t-HfO₂, substitutional arsenic impurity at the oxygen site by HSE06 hybrid DFT (remark: a further charge may be stable; not checked against measurements) -> upper limit of the stable charge-state range 7 e, lowest stable charge state -1 e
β-Ga₂O₃, lithium in an interstitial position by DD-RSH-CAM (remark: a lower state may be missing; this method missed its lab check) -> upper limit of the stable charge-state range 1 e, lowest stable charge state 0.00 e
HfZrO₄ in Cmmm, substitutional germanium impurity at the hafnium site by DD-RSH-CAM (remark: the carriers may be the host's own; a charge may not be stable) -> upper limit of the stable charge-state range 2 e
zircon-type HfSiO₄, substitutional ruthenium impurity at the hafnium site by DD-RSH-CAM -> upper limit of the stable charge-state range 2 e, lowest stable charge state -4 e
rhombohedral YOF, substitutional phosphorus impurity at the fluorine site by r²SCAN with HSE06 band edges (remark: a further charge may be stable) -> upper limit of the stable charge-state range 6 e, lowest stable charge state -2 e
wurtzite BeO, substitutional carbon impurity at the beryllium site by r²SCAN with HSE06 band edges (remark: a further charge may be stable) -> upper limit of the stable charge-state range 2 e, lowest stable charge state -4 e
h-BN in P6₃/mmc, substitutional silver impurity at the boron site by r²SCAN+rVV10 with HSE06 band edges (remark: a further charge may be stable) -> upper limit of the stable charge-state range 0.00 e, lowest stable charge state -2 e
rhombohedral perovskite LaAlO₃, titanium in an interstitial position by DD-RSH-CAM (remark: a lower state may be missing; the guest may have taken a host atom's site; a further charge may be stable; this method missed its lab check) -> upper limit of the stable charge-state range 4 e
monoclinic As₂Se₃, zinc in an interstitial position by r²SCAN+rVV10 with HSE06 band edges (remark: a further charge may be stable; a lower state may be missing) -> upper limit of the stable charge-state range 2 e, lowest stable charge state 0.00 e
wurtzite CdSe in P6₃mc, substitutional iron impurity at the cadmium site by DD-RSH-CAM (remark: this method missed its lab check) -> upper limit of the stable charge-state range 1 e, lowest stable charge state 0.00 e
hexagonal La2O3 in P-3m1, C on O's site, on the 1a site with 6 La + 6 O neighbours at a mean 2.94 Å by DD-RSH-CAM (remark: a further charge may be stable) -> upper limit of the stable charge-state range 6 e, lowest stable charge state -2 e
4H-SiC in P63mc, Mo on C's site, on the 2b site with 4 Si neighbours at a mean 1.88 Å by HSE06 hybrid DFT -> upper limit of the stable charge-state range 3 e, lowest stable charge state -1 e